First-principles data

We ran DFT (r2SCAN) on Cl-for-Si substitution at the Σ9 (221)[1-10] symmetric tilt grain boundary in CaF2-structured CoSi2 (substituting on the most compressed Si site, one solute atom per 1.27 nm²) (remark: not checked against measurements) and found that its segregation energy relative to a substitutional site in bulk CoSi2 (negative = favorable segregation) is -0.05 eV.
When substitutional B on the Si site at the Si-terminated CoSi2(111)/Ti(0001) coincidence interface (substituting on the most compressed Si site, one solute atom per 0.86 nm², matched at 7:12 surface cells, rotated by 10.9°, Ti strained by -2.2% and -2.2%) is calculated with DFT (r2SCAN) (remark: not checked against measurements; an idealized interface, with no sites tried inside the Ti; the partner has distorted; may depend strongly on the coverage; the host has moments that may be an artifact; the interface was relaxed in a higher electronic state), the segregation energy relative to a substitutional site in bulk CoSi2 (negative = favorable segregation) is -1.25 eV.
We ran r2SCAN+rVV10 on Ti substituting for Si at the coincidence CoSi2–bilayer graphene interface (Si-terminated CoSi2(111)) (substituting on the most compressed Si site, one solute atom per 1.10 nm², matched at 3:7 surface cells, rotated by 10.9°, graphene strained by 0.1% and 0.1%) (remark: not checked against measurements; an idealized interface, with no sites tried inside the graphene) and found that its segregation energy relative to a substitutional site in bulk CoSi2 (negative = favorable segregation) is -0.15 eV.
When Mn on a Si site at the Si-terminated CoSi2(111)/N-terminated wurtzite AlN(000-1) coincidence interface (substituting on the most open Si site, one solute atom per 1.10 nm², matched at 9:13 surface cells, rotated by 13.9°, AlN strained by 0.7% and 0.7%) is calculated with DFT (r2SCAN) (remark: not checked against measurements; an idealized interface, with no sites tried inside the AlN), the segregation energy relative to a substitutional site in bulk CoSi2 (negative = favorable segregation) is -0.47 eV.
We ran DFT (r2SCAN) on Cu substituting for Co at the coincidence interface of Si-terminated CoSi2(111) with Si-terminated 3C-SiC(111) (substituting on the most open Co site, one solute atom per 1.10 nm², matched at 9:13 surface cells, rotated by 13.9°, SiC strained by 1.5% and 1.5%) (remark: not checked against measurements; an idealized interface, with no sites tried inside the SiC) and found that its segregation energy relative to a substitutional site in bulk CoSi2 (negative = favorable segregation) is 0.08 eV.
We ran DFT (r2SCAN) on Ni replacing Si at the coincidence-lattice interface between Si-terminated CoSi2(111) and β-Si3N4(0001) (substituting on the most open Si site, one solute atom per 0.49 nm², matched at 4:1 surface cells, rotated by 0°, Si3N4 strained by -1.2% and -1.2%) (remark: not checked against measurements; an idealized interface, with no sites tried inside the Si3N4; depends on the coverage, as the cell is narrow) and found that its segregation energy relative to a substitutional site in bulk CoSi2 (negative = favorable segregation) is -0.29 eV.